Computed values

Compound  Case  Functional  Remark  Activation barrier from the separately adsorbed reactants [eV]
reaction Ru(C2H5)Cp(CO)2* + O* → Ru(C2H4)Cp(CO)2* + OH* on Ru(0001) precovered with 7.5 O per nm²  1.59 nm² surface supercell  optB88-vdW//rev-vdW-DF2  the same calculation in rev-vdW-DF2 missed its lab check on clean surfaces' barriers; an adsorbed state may be short-lived  1.59
surface reaction Mo(CH$_{3}$)I$_{3}$* + H* ⟶ MoI$_{3}$* + CH$_{4}$* on the Mo(110) slab  -  rev-vdW-DF2  this method missed its lab check; the path may rise further; only an estimate, as no saddle converged  0.98